Calculated properties

With r²SCAN on HSE06 geometries, we obtain for a vacancy of Zn next to interstitial H in wurtzite ZnO (P63mc) (charge +1, spin 1, about Cs symmetry, nucleus: Zn with 4 O at 1.94 to 2.02 Å, 2.02 Å from the atom with the most spin, mean of 2 alike) a ⁶⁷Zn quadrupolar coupling constant CQ of 11.9 MHz and a spin-up minus spin-down electron count in the atom's Voronoi cell of 0.017 electrons.

With DD-PBE0 on HSE06 geometries, we obtain for Zn on Ga's site in InGaZnO4 (P2/m) (Ga and Zn ordered in rows, charge +1, spin 1, about Cs symmetry, nucleus: Zn with 5 O at 1.93 to 2.18 Å, part of the defect, 2.07 Å from the atom with the most spin) (remark: the sign means little, as η is near 1) a ⁶⁷Zn quadrupolar coupling constant CQ of -19.0 MHz.